Calculated properties

When SiClI3* → SiI3* + Cl* on Co/Si-terminated CoSi2(110) is calculated with rev-vdW-DF2 (remark: a lower path, on which other bonds change too, may exist), the r(Cl···Si) of the scissile bond in the transition structure is 2.40 Å, the magnitude of the imaginary vibrational wavenumber at the saddle point, slab kept rigid is 149 cm⁻¹, the total net Bader charge of the adsorbed species in the TS geometry is -0.39 e and the zero-point energy contribution to the forward activation barrier is -0.03 eV.